First-principles data

| compound | symmetry | system | functional | remark | result |
|---|---|---|---|---|---|
| tungsten mononitride | Pm-3m | Mo-for-W substitution | optB86b-vdW on r2SCAN geometries | not checked against measurements | defect formation energy of dissolved Mo, chemical potentials fixed by bulk Mo and bulk W -0.03 eV |
| C_O in an amorphous-SiO2 stack between W(110) electrodes carrying 1.8×10¹⁴ additional O per cm² | - | at interface 1, 1.2 Å away from the last atomic plane of the electrode, bonded to 1×Si and 2×W, 8.8×10¹³ cm⁻² | LAK | one site in one model; not checked against measurements | formation energy at the electrode Fermi level, referenced to graphite and molecular O2 3.79 eV |
| the gas-phase dissociative electron attachment e⁻ + TaFCl3 → TaFCl2⁻ + Cl | - | - | B2GP-PLYP-D3(BJ)//ωB97X-D3(BJ) | not checked against measurements | thermochemical threshold at 0 K 3.10 eV |
| diamond cubic silicon | - | substitutional Pd dopant, overall spin moment 0 μB when the defect charge is +2, 1 μB when it is +1 | DFT-r2SCAN | one charge would lose its carrier to a band | ΔQ in the one-dimensional configuration coordinate diagram (+2/+1) 1.93 amu^½ Å; largest single-atom relaxation between charge states +2 and +1 0.12 Å |
| the (11-24)[1-100] symmetric tilt grain boundary in AlB2-type TiB2 | - | - | DFT-r2SCAN | not checked against measurements | ideal brittle fracture energy of the perfect lattice on the GB planes 8.03 J m⁻² |
| anatase TiO2:Sc (2 Sc replacing Ti, 1 O vacancy, 16-formula-unit cell) | - | stress-free Pm cell, most stable ordering found, in the frame of the ideal anatase cell with a ≤ b | DFT-PBEsol | not checked against measurements; includes local shifts around the defects | avg. Ti polar shift ∥ a 0.000 Å; mean Ti polar displacement along the b axis 0.004 Å; mean Ti polar displacement along the c axis 0.002 Å; ionic polarisation (point-charge model, formal valences) 0.6 μC/cm² |
| first intermediate in the aqueous cleavage of the Si-N bond of Si(NHSiH3)2(NH2)-NH2 (a cluster model of silicon nitride) by F⁻ | - | 3 further explicit waters, etchant at 1 mol/L, associative path; at this point: adduct | B3LYP-D4/C-PCM | - | Si(central)–N(leaving) bond length 1.775 Å; length of the new Si-F bond 1.882 Å; bond angle between the newly attached and departing groups 85 degrees |
| methylated a-SiO2 (SiOCH model) with 2.8 Si-CH3 and 1.4 OH per nm² | - | tricarbonyl(trimethylenemethane)ruthenium adsorbed on a full inhibitor layer of (dimethylamino)trimethylsilane (bound by SiMe3(NMe2) + H* → SiC3H9* + C2H7N; 0.7 per nm²), 1.45 nm² supercell | optB88-vdW//r2SCAN+rVV10 | not checked against measurements; one patch of a glass that a learned potential made; the slab may have a lower form | E_ads of the molecule (negative = bound) -0.74 eV |
| gas-phase reaction [Sc(SiH3)3]2 → 2 Sc(SiH3)3 | - | - | ωB97M-V//PBE0-D3(BJ) | not checked against measurements; unsure, as CCSD(T) disagrees | dissociation enthalpy ΔH at 298 K 346.0 kJ/mol; reaction Gibbs free energy at 298 K and 1 bar 259 kJ/mol; reaction Gibbs free energy at 500 K and 1 bar 204 kJ/mol; reaction Gibbs free energy at 700 K and 1 bar 151 kJ/mol |
| a-Al2O3 (7.2 OH/nm²) | - | reaction EtSH → SEt* + H* (by S-H scission; EtSH = ethanethiol), lateral cell area 1.11 nm², under 10 Pa of gas | transition-state theory on HSE06-D3(BJ)//r2SCAN+rVV10 | r2SCAN+rVV10 missed its lab check on sticking probabilities; one patch of a glass that a learned potential made; the slab has a lower form; with estimated vibrations | log10 k_fwd (k_fwd in s⁻¹, adsorbed reactant) at 250 °C 6.6 |
| amorphous InGaZnO4 with 6.9 OH per nm² | - | C atom (bonded to 3 H and N; one of 4 alike) of intact adsorbed SiMe2(NMe2)2, coverage 0.86 per nm² | r2SCAN ΔSCF on r2SCAN+rVV10 geometries | not checked against measurements; one small patch, and a learned potential made the glass; the surface is metastable, as it has a lower form; a bond of the surface opens | change in C 1s binding energy from that of C bonded to one N and 3 H in bis(dimethylamino)dimethylsilane vapour -0.50 eV; initial-state contribution to the C 1s core-level shift relative to C bonded to 3 H and N in gas-phase SiMe2(NMe2)2 0.42 eV; final-state contribution to the C 1s binding-energy shift relative to C bonded to 3 H and N in gas-phase SiMe2(NMe2)2 -0.92 eV |
| disordered RuO2 layer on Ru(0001), with 3.8 OH per nm² (a model of ruthenium's native oxide) | - | inhibitor layer of acetylacetone (enol) (bound by Hacac + OH* → C5H7O2* + H2O), 1.57 nm² cell | optB88-vdW//r2SCAN+rVV10 | r2SCAN+rVV10 missed its lab check on layers' densities and losses; its electronic state is in doubt; one patch of a glass that a learned potential made; sensitive to the site | saturation coverage, until sites run out or further molecules gain over 1.2 eV less than the first 2.5 molecules per nm² |
| the first transition state in the aqueous cleavage of the Si-O bond of Si(OSiH3)2(OH)-OSiH3 (a cluster model of SiO2) by water (helped by NH4⁺) | - | 3 further explicit waters, etchant at 1 mol/L, associative path; at this point: Si-O forms and 2 H transfers | B3LYP-D4/C-PCM | - | Si(central)–O(leaving) bond length 1.673 Å; abs(ν_imag) 449 cm⁻¹; length of the partially formed Si-O bond 1.820 Å; entering group–reaction centre–leaving group angle 86 degrees |
| amorphous SiOₓ with x = 1.75 (modelled as Si40O70) | - | one H2O molecule | rev-vdW-DF2 on r2SCAN+rVV10 geometries | not checked against measurements; the glass is a bond-switching model | permeation energy barrier ΔE_perm (top of the easiest pathway through the glass, with the free gas as zero), median value for 5 cells 0.43 eV; migration barrier from the lowest-energy site to the highest saddle point on the most favorable path through the glass, median across 5 simulation cells 0.86 eV |
| bare (110) face of tungsten | - | reaction MoO2Cl2 → MoO2Cl* + Cl* at a full inhibitor layer of trimethoxy(propyl)silane (bound by Si(nPr)(OMe)3 → SiC5H13O2* + CH2O* + ½ H2; 2.0 per nm²), less one molecule per cell,, lateral cell area 1.48 nm², under 10 Pa of gas | transition-state theory on r2SCAN+rVV10 | not checked against measurements; a higher saddle may lie on the way; from a constrained structure, not a true saddle; the reference layer relaxed to a lower form; with estimated vibrations | log10 of the net turnover frequency in s⁻¹ at 250 °C, neglecting competing reactions 4.2; log10 of the net turnover frequency in s⁻¹ at 400 °C, neglecting competing reactions 4.2; log10 of the net turnover frequency in s⁻¹ at 550 °C, neglecting competing reactions 4.1 |
| bare (-111) surface of monoclinic HfO2 | - | F atom (in F5W; bonded to W; F-W 1.86 Å; one of 2 alike) of reacted WF6 (split into F5W (on Hf and O) and F (on Hf)), adsorption density 0.76 nm⁻² | PBEsol ΔSCF on r2SCAN+rVV10 geometries | not checked against measurements; other products may be lower | F 1s BE shift (reference: F attached to W in WF6 vapor) -3.69 eV |